Simulation summary

1. Ba3Ag4Sn2 (C2/m), (001) slab, 9.3 Å slab: HSE06 electron work function 3.52 eV
2. Sr2ScO3F (P4/nmm): r2SCAN+D3(BJ)-ATM orientationally averaged effective hole mass (harmonic average) 1.717 m_e
3. TaSnSSe3 (Pm): HSE06+D3(BJ) calculated energy band gap 0.00 eV
4. MnP-type PtSi, (110) slab, 4.5 Å slab: GAM electron work function 4.88 eV; vs experimental value: PtSi (Pnma): work function = 5.4 eV (approximate mid-value of reported values)
5. BaGa (P63/mmc), (11-20) surface, 11.2 Å film: HSE06 (remark: doubtful: it includes the strain energy of another functional's geometry) surface energy per unit area 0.52 J/m^2
6. Nb10Si7 (P-31m), neutral Si-site vacancy (V_Si) (6-fold site), simulation box of 34 atoms: HSE06 (remark: doubtful: the average over energy may be far from the value at the Fermi level itself, and can even change the other way) DOS near E_F (about ±0.4 eV) 0.450 states/eV per atom
7. RhPdAgIn (F-43m), substitutional Ni impurity at the Pd site (Ni_Pd), on 1 of 8 sublattice sites: PBEsol DOS near E_F (about ±0.4 eV) 0.374 states/eV per atom
8. Ca4N2BrI (R-3m): rev-vdW-DF2 calculated energy band gap 2.47 eV
9. BaNd2CoO5 (Immm), (100) slab, 3.7 Å slab: PBEsol magnetic moment 0.92 Bohr magnetons per atom
10. BaSr2Te3 (C2/c): HSE06 mean separation ⟨d⟩ between tellurium and its 6 closest neighbors 3.409 Å
11. Ba3ScSn2O9 (P-3m1), substitutional S impurity at the O site (S_O) (next to 2 Sn), on 1 of 18 sublattice sites: SCAN+rVV10 (remark: doubtful: it includes the strain energy of another functional's geometry) ΔE_sub 3.20 eV
12. Mg2Cd3S4Se (R3m): SCAN+rVV10 (remark: doubtful: it includes the strain energy of another functional's geometry) formation enthalpy -1.10 eV per atom